According to PBE0-D3(BJ)//ωB97X-D3(BJ), gaseous TiCpBr2⁻ (triplet, anion of: dibromo(cyclopentadienyl)titanium) (remark: the singlet is spin-contaminated, so the true gap is probably about twice this) has a ΔE(triplet → singlet) excluding zero-point energy of 0.31 eV.

According to ωB97M-V//ωB97X-D3(BJ), gaseous NHBr⁺ (triplet, cation of: bromohydridonitrogen) (remark: the singlet is spin-contaminated, so the true gap may differ much; a ground state's spin is unsure) has a ΔE(triplet → singlet) excluding zero-point energy of 0.04 eV.

According to r2SCAN-D4//ωB97X-D3(BJ), gaseous WHCl4⁻ (triplet, anion of: tetrachlorohydridotungsten) (remark: the singlet is spin-contaminated, so the true gap is probably about twice this) has a ΔE(triplet → singlet) excluding zero-point energy of 0.33 eV.

At the PBE0-D3(BJ)//ωB97X-D3(BJ) level, gaseous EtCp⁺ (triplet, cation of: ethylcyclopentadienyl radical) (remark: the singlet is spin-contaminated, so the true gap may differ much; a ground state's spin is unsure) shows a ΔE(triplet → singlet) excluding zero-point energy of 0.05 eV.

At the B2GP-PLYP-D3(BJ)//ωB97X-D3(BJ) level, gaseous Ge(CF3)⁻ (triplet, anion of: (trifluoromethyl)germanium) (remark: the singlet is spin-contaminated, so the true gap is probably about twice this) shows a ΔE(triplet → singlet) excluding zero-point energy of 0.25 eV.

According to ωB97M-V//ωB97X-D3(BJ), gaseous WH2Cl2 (name: dichlorodihydridotungsten) (remark: the singlet is spin-contaminated, so the true gap is probably about twice this) has a ΔE(triplet → singlet) excluding zero-point energy of 0.27 eV.

According to ωB97M-V//ωB97X-D3(BJ), gaseous MoCpMe(CO) (name: carbonyl(cyclopentadienyl)(methyl)molybdenum) (remark: a ground state's spin is unsure) has a ΔE(triplet → singlet) excluding zero-point energy of 0.11 eV and a quintet-state electronic energy with respect to the triplet state of 0.30 eV.

According to B2GP-PLYP-D3(BJ)//ωB97X-D3(BJ), gaseous ZrH2F⁻ (triplet, anion of: fluorodihydridozirconium) (remark: the singlet is spin-contaminated, so the true gap may differ much; a ground state's spin is unsure) has a ΔE(triplet → singlet) excluding zero-point energy of -0.04 eV.

At the r2SCAN-D4//ωB97X-D3(BJ) level, gaseous RuI(CO)⁻ (triplet, anion of: carbonyliodoruthenium) (remark: the singlet is spin-contaminated, so the true gap is probably about twice this) shows a ΔE(triplet → singlet) excluding zero-point energy of 0.37 eV.

At the B2GP-PLYP-D3(BJ)//ωB97X-D3(BJ) level, gaseous Nb(NtBu)Cl (name: (tert-butylimido)chloroniobium) (remark: the singlet is spin-contaminated, so the true gap is probably about twice this) shows a ΔE(triplet → singlet) excluding zero-point energy of 0.21 eV.

According to PBE0-D3(BJ)//ωB97X-D3(BJ), gaseous CF3OO⁺ (triplet, in loosely held pieces, cation of: trifluoromethylperoxyl radical) (remark: the singlet is spin-contaminated, so the true gap is probably about twice this) has a ΔE(triplet → singlet) excluding zero-point energy of 0.42 eV.

According to PBE0-D3(BJ)//ωB97X-D3(BJ), gaseous Ti(OiPr)⁻ (triplet, anion of: isopropoxotitanium) (remark: the singlet is spin-contaminated, so the true gap is probably about twice this) has a ΔE(triplet → singlet) excluding zero-point energy of 0.38 eV.

According to r2SCAN-D4//ωB97X-D3(BJ), gaseous RuI(CO)⁺ (triplet, cation of: carbonyliodoruthenium) (remark: the singlet is spin-contaminated, so the true gap is probably about twice this) has a ΔE(triplet → singlet) excluding zero-point energy of 0.18 eV.

According to B2GP-PLYP-D3(BJ)//ωB97X-D3(BJ), gaseous Mo(NtBu)Br⁺ (triplet, cation of: bromo(tert-butylimido)molybdenum) (remark: the singlet is spin-contaminated, so the true gap is probably about twice this; spin-contaminated) has a ΔE(triplet → singlet) excluding zero-point energy of 0.04 eV.

At the ωB97M-V//ωB97X-D3(BJ) level, gaseous BiI2⁻ (triplet, anion of: bismuth diiodide) shows a ΔE(triplet → singlet) excluding zero-point energy of 0.16 eV.

According to PBE0-D3(BJ)//ωB97X-D3(BJ), gaseous Ru(O)H⁺ (triplet, cation of: hydridooxoruthenium) (remark: the singlet is spin-contaminated, so the true gap may differ much; a ground state's spin is unsure) has a ΔE(triplet → singlet) excluding zero-point energy of 0.14 eV.

According to r2SCAN-D4//ωB97X-D3(BJ), gaseous TaEtCl⁺ (triplet, rearranged, cation of: chloro(ethyl)tantalum) (remark: the singlet is spin-contaminated, so the true gap is probably about twice this) has a ΔE(triplet → singlet) excluding zero-point energy of 0.15 eV.

According to B2GP-PLYP-D3(BJ)//ωB97X-D3(BJ), gaseous Sn(tBu)⁻ (triplet, anion of: (tert-butyl)tin) (remark: the singlet is spin-contaminated, so the true gap is probably about twice this) has a ΔE(triplet → singlet) excluding zero-point energy of 0.22 eV.

At the r2SCAN-D4//ωB97X-D3(BJ) level, gaseous Rh(OMe) (name: methoxorhodium) (remark: the singlet is spin-contaminated, so the true gap may differ much) shows a ΔE(triplet → singlet) excluding zero-point energy of 0.27 eV.

According to ωB97M-V//ωB97X-D3(BJ), gaseous TiCl⁻ (triplet, anion of: titanium monochloride) (remark: the singlet is spin-contaminated, so the true gap is probably about twice this) has a ΔE(triplet → singlet) excluding zero-point energy of 0.43 eV.

According to ωB97M-V//ωB97X-D3(BJ), gaseous W(NtBu) (name: (tert-butylimido)tungsten) (remark: the singlet is spin-contaminated, so the true gap is probably about twice this) has a ΔE(triplet → singlet) excluding zero-point energy of 0.41 eV.

According to ωB97M-V//ωB97X-D3(BJ), gaseous RhO(OH) (name: hydroxooxorhodium) (remark: the singlet is spin-contaminated, so the true gap is probably about twice this) has a ΔE(triplet → singlet) excluding zero-point energy of 0.20 eV.

According to r2SCAN-D4//ωB97X-D3(BJ), gaseous RhMeCl⁻ (triplet, anion of: chloro(methyl)rhodium) (remark: the singlet is spin-contaminated, so the true gap is probably about twice this) has a ΔE(triplet → singlet) excluding zero-point energy of 0.37 eV.

According to r2SCAN-D4//ωB97X-D3(BJ), gaseous Ru(CO)(PH3) (name: carbonyl(phosphine)ruthenium) (remark: a ground state's spin is unsure) has a ΔE(triplet → singlet) excluding zero-point energy of -0.04 eV.

According to B2GP-PLYP-D3(BJ)//ωB97X-D3(BJ), gaseous ZrF(OH) (name: fluoro(hydroxo)zirconium) (remark: the singlet is spin-contaminated, so the true gap may differ much; a ground state's spin is unsure) has a ΔE(triplet → singlet) excluding zero-point energy of 0.10 eV.

According to ωB97M-V//ωB97X-D3(BJ), gaseous TiBr⁺ (triplet, cation of: titanium monobromide) (remark: the singlet is spin-contaminated, so the true gap is probably about twice this) has a ΔE(triplet → singlet) excluding zero-point energy of 0.41 eV.

At the PBE0-D3(BJ)//ωB97X-D3(BJ) level, gaseous RuMe(CO)⁻ (triplet, anion of: carbonyl(methyl)ruthenium) (remark: a ground state's spin is unsure) shows a ΔE(triplet → singlet) excluding zero-point energy of 0.20 eV.

At the PBE0-D3(BJ)//ωB97X-D3(BJ) level, gaseous SO (name: sulfur monoxide) (remark: the singlet is spin-contaminated, so the true gap is probably about twice this) shows a ΔE(triplet → singlet) excluding zero-point energy of 0.31 eV.

At the PBE0-D3(BJ)//ωB97X-D3(BJ) level, gaseous MoSCl3⁻ (triplet, anion of: trichlorosulfidomolybdenum) (remark: the singlet is spin-contaminated, so the true gap is probably about twice this) shows a ΔE(triplet → singlet) excluding zero-point energy of 0.32 eV.

At the r2SCAN-D4//ωB97X-D3(BJ) level, gaseous Re(OH)3 (name: trihydroxorhenium) (remark: the singlet is spin-contaminated, so the true gap is probably about twice this) shows a ΔE(triplet → singlet) excluding zero-point energy of 0.35 eV.

At the B2GP-PLYP-D3(BJ)//ωB97X-D3(BJ) level, gaseous Si2 (name: disilicon) (remark: the singlet is spin-contaminated, so the true gap is probably about twice this) shows a ΔE(triplet → singlet) excluding zero-point energy of 0.18 eV.

At the ωB97M-V//ωB97X-D3(BJ) level, gaseous ZrI2 (name: zirconium diiodide) (remark: the singlet is spin-contaminated, so the true gap is probably about twice this) shows a ΔE(triplet → singlet) excluding zero-point energy of 0.08 eV.